DFT results

MACE-MPA-0 (machine-learned potential) predicts that the Y2Ba3O6(101) surface (I4/mmm) (slab thickness = 12.8 Å) has a surface formation energy of 0.53 J/m^2.

HSE06 predicts that the InCuPd4(100) surface (C2/m) (slab thickness = 12.5 Å) (remark: doubtful: it includes the strain energy of another functional's geometry) has a surface formation energy of 1.39 J/m^2.

PBEsol predicts that the Sn4Al(001) surface (Ccce) (slab thickness = 13.2 Å) has a surface formation energy of 0.55 J/m^2.

r²SCAN+D3(BJ) predicts that the (100) facet of cesium strontium chloride (CsSrCl3) (P4/mbm) (slab thickness = 15.5 Å) (remark: doubtful: it includes the strain energy of another functional's geometry) has a surface formation energy of 0.33 J/m^2.